Q: What does DFT-PBEsol give for CsRbO2Cl [Cm, #8] (remark: without LO-TO splitting)?
A: The top zone-centre optical mode is 1184 cm^-1.

Task: estimate the DFT-PBEsol result for InGa2PAs2 [Cm, #8].
Answer: shear modulus (VRH average) 38.77 GPa, polycrystalline Young's modulus (Hill) 97.74 GPa, Poisson's ratio (Voigt–Reuss–Hill average) 0.261, estimated Vickers hardness (empirical correlation) 5.854 GPa and aggregate compressional wave velocity VP 4.831 km/s

Task: estimate the DFT-r2SCAN result for Ba4Y3LuO10 [Cm] (-1% biaxial strain in the (010) plane).
Answer: strain energy Es 1.748 meV per atom and mean biaxial stress (tension positive) -1.545 GPa

Q: What does DFT-PBEsol give for PbSn5S6 [C2/m]?
A: The bulk modulus K is 60 GPa.